Computed values

crystal, system, theory, remark, result
clean TiN(100), "(1-ethyl-1,4-cyclohexadiene)(ethylbenzene)ruthenium adsorbed on a full inhibitor layer of ethanol (bound by EtOH → C2H5O* + ½ H2; 6.7 per nm²), less one molecule per cell,, 1.78 nm² cell", transition-state theory on r2SCAN+rVV10, not checked against measurements; its electronic state is in doubt; with estimated vibrations, activation energy for molecular desorption from the Arrhenius equation at 250 °C 0.66 eV; log10 of the frequency factor for molecular desorption in s⁻¹ at 250 °C 19.1; log10 k_des (k_des in s⁻¹) for desorption of the intact molecule at 150 °C 11.1; log10 k_des (k_des in s⁻¹) for desorption of the intact molecule at 250 °C 12.7
amorphous Si3N4 with 4.3 NH2 and 4.3 NH per nm², "methoxo(methyl)bis(methylcyclopentadienyl)hafnium adsorbed on a full inhibitor layer of acetic acid (bound by AcOH + NH2* → C2H3O2* + NH3; 4.3 per nm²), less one molecule per cell,, 1.16 nm² cell", transition-state theory on rev-vdW-DF2//r2SCAN+rVV10, not checked against measurements; one patch of a glass that a learned potential made; the slab has a lower form; with estimated vibrations, activation energy for molecular desorption from the Arrhenius equation at 250 °C 0.84 eV; log10 k_des (k_des in s⁻¹) for desorption of the intact molecule at 150 °C 8.8; log10 k_des (k_des in s⁻¹) for desorption of the intact molecule at 250 °C 10.7; log10 k_des (k_des in s⁻¹) for desorption of the intact molecule at 350 °C 12.0
bare (0001) face of ruthenium, "(cyclopentadienyl)tris(dimethylamido)hafnium adsorbed on a full inhibitor layer of HCOOH (bound by HCOOH → CHO2* + ½ H2; 7.6 per nm²), less one molecule per cell,, 1.57 nm² cell", transition-state theory on r2SCAN+rVV10, not checked against measurements; with estimated vibrations, activation energy for molecular desorption from the Arrhenius equation at 250 °C 0.98 eV; log10 of the frequency factor for molecular desorption in s⁻¹ at 250 °C 19.1; log10 k_des (k_des in s⁻¹) for desorption of the intact molecule at 150 °C 7.4; log10 k_des (k_des in s⁻¹) for desorption of the intact molecule at 250 °C 9.7; log10 k_des (k_des in s⁻¹) for desorption of the intact molecule at 350 °C 11.2
bare (111) face of copper, "(cyclopentadienyl)tris(dimethylamido)hafnium adsorbed on a full inhibitor layer of pyridine (bound by pyridine → C5H4N* + ½ H2; 4.7 per nm²), less one molecule per cell,, 1.48 nm² cell", transition-state theory on optB88-vdW//r2SCAN+rVV10, not checked against measurements; with estimated vibrations, activation energy for molecular desorption from the Arrhenius equation at 250 °C 1.00 eV; log10 k_des (k_des in s⁻¹) for desorption of the intact molecule at 150 °C 7.2; log10 k_des (k_des in s⁻¹) for desorption of the intact molecule at 250 °C 9.5; log10 k_des (k_des in s⁻¹) for desorption of the intact molecule at 350 °C 11.0
amorphous SiO2 with 4.1 OH per nm², "Mo(CO)6 adsorbed on a full inhibitor layer of 1,3-dimethylimidazol-2-ylidene (bound by IMe + H* → C5H9N2*; 0.7 per nm²), 1.45 nm² cell", transition-state theory on optB88-vdW//r2SCAN+rVV10, not checked against measurements; one patch of a glass that a learned potential made; the slab has a lower form; with estimated vibrations, activation energy for molecular desorption from the Arrhenius equation at 250 °C 0.62 eV; log10 k_des (k_des in s⁻¹) for desorption of the intact molecule at 150 °C 9.0; log10 k_des (k_des in s⁻¹) for desorption of the intact molecule at 250 °C 10.4; log10 k_des (k_des in s⁻¹) for desorption of the intact molecule at 350 °C 11.4
a-Al₂O₃ slab with 7.2 surface OH per nm², "GaCl3 adsorbed, 1.11 nm² cell", transition-state theory on HSE06-D3(BJ)//r2SCAN+rVV10, not checked against measurements; includes a surface proton's move; one patch of a glass that a learned potential made; the slab has a lower form, activation energy for molecular desorption from the Arrhenius equation at 250 °C 2.17 eV; log10 k_des (k_des in s⁻¹) for desorption of the intact molecule at 150 °C -8.6; log10 k_des (k_des in s⁻¹) for desorption of the intact molecule at 250 °C -3.7; log10 k_des (k_des in s⁻¹) for desorption of the intact molecule at 350 °C -0.3; log10 k_des (k_des in s⁻¹) for desorption of the intact molecule at 450 °C 2.1
a-HfO₂ slab with 6.7 surface OH per nm², "tetrakis(tert-butoxo)hafnium adsorbed on a full inhibitor layer of bis(dimethylamino)dimethylsilane (bound by SiMe2(NMe2)2 + H* → SiC4H12N* + C2H7N; 1.7 per nm²), 1.19 nm² cell", transition-state theory on HSE06-D3(BJ)//r2SCAN+rVV10, not checked against measurements; crowded by its periodic images; one patch of a glass that a learned potential made; with estimated vibrations, activation energy for molecular desorption from the Arrhenius equation at 250 °C 1.16 eV; log10 k_des (k_des in s⁻¹) for desorption of the intact molecule at 150 °C 6.9; log10 k_des (k_des in s⁻¹) for desorption of the intact molecule at 250 °C 9.6; log10 k_des (k_des in s⁻¹) for desorption of the intact molecule at 350 °C 11.4
amorphous MoO₃ with 4.1 OH/nm² (model of the native oxide on Mo), "ethanol adsorbed, 1.46 nm² cell", transition-state theory on rev-vdW-DF2//r2SCAN+rVV10, not checked against measurements; one patch of a glass that a learned potential made, activation energy for molecular desorption from the Arrhenius equation at 250 °C 0.99 eV; log10 k_des (k_des in s⁻¹) for desorption of the intact molecule at 150 °C 5.3; log10 k_des (k_des in s⁻¹) for desorption of the intact molecule at 250 °C 7.5; log10 k_des (k_des in s⁻¹) for desorption of the intact molecule at 350 °C 9.1; log10 k_des (k_des in s⁻¹) for desorption of the intact molecule at 450 °C 10.1
bare (110) face of tungsten, "tetrakis(dimethylamido)hafnium adsorbed on a full inhibitor layer of diethyl sulfide (bound by Et2S → C2H5S* + C2H5*; 2.7 per nm²), 1.48 nm² cell", transition-state theory on optB88-vdW//r2SCAN+rVV10, not checked against measurements; with estimated vibrations, activation energy for molecular desorption from the Arrhenius equation at 250 °C 0.82 eV; log10 k_des (k_des in s⁻¹) for desorption of the intact molecule at 150 °C 9.3; log10 k_des (k_des in s⁻¹) for desorption of the intact molecule at 250 °C 11.2; log10 k_des (k_des in s⁻¹) for desorption of the intact molecule at 350 °C 12.4
bare (110) face of molybdenum, "MoOCl4 adsorbed on a full inhibitor layer of aniline (bound by aniline → C6H6N* + ½ H2; 2.6 per nm²), 1.54 nm² cell", transition-state theory on optB88-vdW//r2SCAN+rVV10, "not checked against measurements; each molecule is taken to wait as the bound ion; the adsorbed precursor is ionized, so this holds only at about one per cell; with estimated vibrations", activation energy for molecular desorption from the Arrhenius equation at 400 °C 2.33 eV; log10 k_des (k_des in s⁻¹) for desorption of the intact molecule at 250 °C -5.9; log10 k_des (k_des in s⁻¹) for desorption of the intact molecule at 400 °C -0.8; log10 k_des (k_des in s⁻¹) for desorption of the intact molecule at 550 °C 2.3
"Cu native-oxide surrogate, Cu₂O(100) with 5.6 bridging OH per square nanometer", "MoOCl4 adsorbed, 1.43 nm² cell", transition-state theory on r2SCAN+rVV10, not checked against measurements; an electron probably moves on adsorption, activation energy for molecular desorption from the Arrhenius equation at 250 °C 2.72 eV; log10 of the frequency factor for molecular desorption in s⁻¹ at 250 °C 17.1; log10 k_des (k_des in s⁻¹) for desorption of the intact molecule at 150 °C -15.3; log10 k_des (k_des in s⁻¹) for desorption of the intact molecule at 250 °C -9.1; log10 k_des (k_des in s⁻¹) for desorption of the intact molecule at 350 °C -4.9; log10 k_des (k_des in s⁻¹) for desorption of the intact molecule at 450 °C -1.9
a-TiO₂ slab with 4.1 surface OH per nm², "MoF6 adsorbed, 1.46 nm² cell", transition-state theory on optB88-vdW//r2SCAN+rVV10, not checked against measurements; one patch of a glass that a learned potential made, activation energy for molecular desorption from the Arrhenius equation at 250 °C 0.65 eV; log10 k_des (k_des in s⁻¹) for desorption of the intact molecule at 150 °C 10.5; log10 k_des (k_des in s⁻¹) for desorption of the intact molecule at 250 °C 11.9; log10 k_des (k_des in s⁻¹) for desorption of the intact molecule at 350 °C 12.9